{"compound": "CoF₂⁺ + O + 2e⁻ channel in electron ionization of gaseous CoOF₂", "method": "B2GP-PLYP-D3(BJ)//ωB97X-D3(BJ)", "remark": "not checked against measurements", "thermochemical reaction threshold ΔE(0 K) [eV]": 13.75}
{"compound": "monoclinic hafnia", "space_group": "P2₁/c, #14", "system": "Li at an interstitial site (Liᵢ), charge 0, spin 1/2, about C1 symmetry, nucleus: Hf with 7 O at 2.03 to 2.25 Å, 3.65 Å from the atom with the most spin", "method": "DD-PBE0 on HSE06 geometries", "remark": "hardly checked against measurements for such a metal; this charge is never the stable one; the orbital term is left out, and may be large; the isotropic part lacks core polarization", "A_iso(¹⁷⁷Hf) [MHz]": 9.58, "¹⁷⁷Hf dipolar HFC A_dip (A∥ = A_iso + 2A_dip) [MHz]": -0.34}
{"compound": "the gas-phase reaction PH2(SiMe3) → PH2 + SiMe3", "method": "a collision-limit estimate on CCSD(T)//PBE0-D3(BJ)", "remark": "not checked against measurements", "log10 of an upper bound on the high-pressure rate constant in s⁻¹ at 200 °C": -16.3, "log10 of an upper bound on the high-pressure rate constant in s⁻¹ at 300 °C": -10.3, "log10 of an upper bound on the high-pressure rate constant in s⁻¹ at 400 °C": -6.1}
{"compound": "alpha-Al2O3", "space_group": "R-3c", "system": "Ir on Al's site, neutral, 1e20 defects/cm³", "method": "HSE06 (partly with r2SCAN force constants) + T-matrix and Boltzmann transport", "remark": "the same calculation in r2SCAN missed its lab check", "mode-averaged phonon-defect scattering rate at 2 THz with only the interatomic force constants (IFCs) perturbed [ns⁻¹]": 0.34, "mode-averaged phonon-defect scattering rate at 3 THz with only the interatomic force constants (IFCs) perturbed [ns⁻¹]": 1.8, "mode-averaged phonon-defect scattering rate at 4 THz with only the interatomic force constants (IFCs) perturbed [ns⁻¹]": 5.6, "mode-averaged phonon-defect scattering rate at 6 THz with only the interatomic force constants (IFCs) perturbed [ns⁻¹]": 26, "mode-averaged phonon-defect scattering rate at 8 THz with only the interatomic force constants (IFCs) perturbed [ns⁻¹]": 43, "mode-averaged phonon-defect scattering rate at 12 THz with only the interatomic force constants (IFCs) perturbed [ns⁻¹]": 93}
{"compound": "the reaction W(CH2)(CH3)* → W(CH3)* + CH2* on Si-terminated tetragonal WSi2(112)", "method": "optB88-vdW//rev-vdW-DF2", "remark": "this method puts whole depositions too far uphill; the surface itself rearranges", "energy of reaction with all species adsorbed separately [eV]": 0.13}
{"compound": "amorphous In-Ga-Zn oxide (In:Ga:Zn = 1:1:4)", "system": "Zn atom (bonded to 3 O; 3.78 Å from the defect) at an O vacancy (charge +2; the missing O was bonded to 1 In, 1 Ga and 1 Zn; nearest metals In at 2.2 Å, Zn at 2.3 Å, Ga at 2.8 Å, Zn at 3.1 Å and Zn at 3.4 Å)", "method": "r²SCAN", "remark": "such values missed their lab check; a learned potential made the glass", "electric quadrupole interaction constant C_Q(⁶⁷Zn) [MHz]": 52.5, "EFG asymmetry parameter η": 0.38}
{"compound": "gas-phase reaction IrF6 + NH3 → IrF5(NH2) + HF", "method": "PBE0-D3(BJ)", "imaginary frequency of the transition state (absolute value) [cm⁻¹]": 240, "breaking N-H bond length in the transition state [angstrom]": 1.710, "breaking Ir-F bond length in the transition state [angstrom]": 2.563, "transition-state F-H bond length (bond being formed) [angstrom]": 0.943, "transition-state Ir-N bond length (bond being formed) [angstrom]": 2.551}
{"compound": "the gas-phase oxidative addition NbCp(CO)3 + H2 → NbH2Cp(CO)3", "method": "ωB97X-D3(BJ)", "first reactant's Hirshfeld charge on niobium [e]": 0.40, "reacting H–H bond distance in reactant 2 [angstrom]": 0.76, "Mayer bond order (MBO) of the second reactant's reacting H–H bond": 1.00}
{"compound": "zinc oxide", "system": "Mg–vacancy complex (Mg_Zn–V_Zn), charge 0, spin 1, about C1 symmetry, nucleus: Mg with 4 O at 1.89 to 1.98 Å, part of the defect, 3.33 Å from the atom with the most spin", "method": "DD-PBE0 on HSE06 geometries", "²⁵Mg quadrupolar coupling constant CQ [MHz]": -6.20, "N↑ − N↓ in the atom's Voronoi cell [electrons]": -0.001}
{"compound": "gas-phase reaction ZnMeI → ZnMe + I", "method": "r2SCAN-D4//PBE0-D3(BJ)", "DH_298 (bond dissociation enthalpy) [kJ mol⁻¹]": 331.3}
{"compound": "dissociative ionization of gaseous TiCl₃(NH₂) by electron impact to give TiCl₃ + NH₂⁺ + 2 e⁻", "method": "ωB97M-V//ωB97X-D3(BJ)", "remark": "not checked against measurements; unsure, as CCSD(T) disagrees", "thermochemical reaction threshold ΔE(0 K) [eV]": 14.31}
{"compound": "monoclinic ZrO₂ (P21/c) alloyed with Lu and Nb at 12.5% and 12.5% of the metal sites, respectively", "system": "fully relaxed, single Zr₂₄Lu₄Nb₄O₆₄ SQS", "method": "GGA-PBEsol", "remark": "not checked against measurements", "energy above the polar orthorhombic phase (Pca2_1) [meV per formula unit]": -41.8}
{"compound": "anatase (titanium dioxide)", "system": "Pt dopant on a Ti site (Pt_Ti)", "method": "DD-RSH-CAM", "Pt–O nearest-neighbour bond length for charge 0 [angstrom]": 1.98, "off-centre displacement of the Pt atom at charge 0 [angstrom]": 0.01, "Pt–O nearest-neighbour bond length for charge -1 [angstrom]": 1.99, "off-centre displacement of the Pt atom at charge -1 [angstrom]": 0.12, "Pt–O nearest-neighbour bond length for charge -2 [angstrom]": 1.94, "off-centre displacement of the Pt atom at charge -2 [angstrom]": 0.83}
{"compound": "initially bare Ru(0001), after adsorbing 1.3 Br per nm²", "system": "0.76 nm² cell", "method": "r2SCAN+rVV10", "avg. Bader charge of Br(ads) (fcc hollow, bound to 3 Ru) [e]": -0.37, "⟨d(Br–Ru)⟩ for added Br with 3-fold Ru coordination in an fcc hollow [angstrom]": 2.598}
{"compound": "Ta₄N₃", "space_group": "I4/mmm, #139", "system": "vacancy-mediated migration of W, atomically ordered alloy, impurity substituting for tantalum and paired with a vacant tantalum site", "method": "RPBE on r2SCAN geometries", "remark": "not checked against measurements; a lower path may be missing; activation energies built on it missed their lab check", "Em in the (001) plane [eV]": 3.89, "upper bound on the barrier to 3D long-range migration, Em [eV]": 5.17, "energy of the highest solute–vacancy exchange transition state above the lowest-energy solute–vacancy pair [eV]": 3.41}
{"compound": "iridium", "space_group": "Fm3̄m, #225", "system": "I interstitial migration, via a kick-out step in which I replaces a lattice Ir atom", "method": "RPBE + harmonic transition-state theory on rescaled r2SCAN geometries and vibrations", "remark": "not checked against measurements; the small cell strains the interstitial, raising its energy; the small cell strains the saddle, raising its energy; most of the impurity would be trapped at vacancies, so a measured diffusivity would be lower", "common logarithm of the diffusion constant in m² s⁻¹ at 100 °C": -26.9, "common logarithm of the diffusion constant in m² s⁻¹ at 400 °C": -17.5, "common logarithm of the diffusion constant in m² s⁻¹ at 800 °C": -13.1, "effective activation energy of diffusivity, −kB d(ln D)/d(1/T), at 400 °C [eV]": 1.56, "log10 of the diffusion pre-exponential factor D0 (m²/s) at 400 °C": -5.8}
{"compound": "(10-13)[1-210] symmetric tilt grain boundary in AlB2-type TiB2", "method": "r²SCAN", "remark": "not checked against measurements", "work of separation [J/m2]": 5.28}
{"compound": "gas-phase reaction InMe2(dmae) → InMe2 + dmae", "system": "dmae: 2-dimethylaminoethoxo", "method": "a collision-limit estimate on r2SCAN-D4//PBE0-D3(BJ)", "remark": "not checked against measurements", "log10 of an upper bound on the high-pressure rate constant in s⁻¹ at 200 °C": -18.1, "log10 of an upper bound on the high-pressure rate constant in s⁻¹ at 300 °C": -11.4, "log10 of an upper bound on the high-pressure rate constant in s⁻¹ at 400 °C": -6.6}
{"compound": "Cu at the Ir/TiN coincidence phase boundary with (111) planes facing each other and Ti-terminated TiN", "system": "substituting on the most open Ir site, one solute atom per 1.02 nm², matched at 16:13 surface cells, rotated by 13.9°, TiN strained by 0.8% and 0.8%", "method": "r²SCAN", "remark": "not checked against measurements; an idealized interface, with no sites tried inside the TiN", "segregation energy relative to a substitutional site in bulk Ir (negative = favorable segregation) [eV]": 0.08}
{"compound": "bare (110) face of molybdenum", "system": "inhibitor layer of pyrrole (bound by pyrrole → C4H4N* + ½ H2), 1.54 nm² supercell", "method": "optB88-vdW//r2SCAN+rVV10", "remark": "r2SCAN+rVV10 missed its lab check on layers' densities and losses; the full layer is unfavourable at 200 °C and 100 Pa", "ΔE per molecule added, θ = 3.9 → 4.6 nm⁻² [eV]": -0.16, "ΔE per molecule added, θ = 4.6 → 5.2 nm⁻² [eV]": -0.01}
{"compound": "lithium niobate", "space_group": "R3c, #161", "system": "LiNbO₃ structure, under uniaxial compressive stress along [21̄1̄0]", "method": "RPBE", "true stress in compression at 10.4% strain [GPa]": 13.0, "true stress in compression at 11% strain [GPa]": 12.9, "true stress in compression at 11.5% strain [GPa]": 12.9, "true stress in compression at 12% strain [GPa]": 12.2}
{"compound": "ZrSiO4", "space_group": "I41/amd", "system": "vacancy of O, charge +2, atom: Si with 4 O at 1.60 to 1.75 Å, 2.5 Å from the defect", "method": "r2SCAN ΔSCF", "remark": "such values missed their lab check; the frozen core may make Si's shifts 10 to 20% too large", "Si 2p XPS chemical shift relative to the defect-free host [eV]": 0.93, "Si 2p initial-state CLS vs. defect-free bulk [eV]": 0.92, "screening contribution to the Si 2p binding-energy shift with respect to the pristine crystal [eV]": 0.01}
{"compound": "magnesium oxide", "system": "H interstitial migration, path: the lowest for long-range travel, charge +1", "method": "HSE", "remark": "a rival form or path lies close; not checked against measurements", "minimum eigenvalue of ΔPij = Pij(saddle) − ⟨Pij(ground state)⟩, averaged over orientations, P being the elastic dipole tensor (positive for expansion) [eV]": -6.4, "middle eigenvalue of ΔP = P_saddle − ⟨P_ground state⟩, with ⟨ ⟩ the average over orientations (positive for lattice expansion) [eV]": -2.4, "largest principal value of the saddle-point elastic dipole tensor relative to the orientationally averaged ground-state dipole tensor (positive for lattice expansion) [eV]": 7.4}
{"compound": "amorphous In-Ga-Zn oxide (In:Ga:Zn = 5:1:3)", "system": "O atom (bonded to 1 Ga and 2 Zn; 1.67 Å from the defect) at interstitial H (charge -1; as a hydroxyl; nearest metals Zn at 2.4 Å, In at 2.6 Å, Zn at 2.6 Å, In at 2.7 Å and Zn at 2.9 Å)", "method": "r²SCAN", "remark": "not checked against measurements; a learned potential made the glass; it may ionize in a larger cell; metals trap two of the electrons, and in HSE06 such forms are almost never as stable as charge +1; includes a lasting rearrangement of the glass; without the cell's charged background, about 0.2 eV higher per unit of positive charge; with the core hole its sign may differ", "O 1s XPS binding energy shift (initial-state approximation) referenced to the mean of all O sites in the defect-free film [eV]": 0.10, "initial-state O 1s core-level binding energy shift relative to the same atom in the defect-free structure [eV]": 0.23}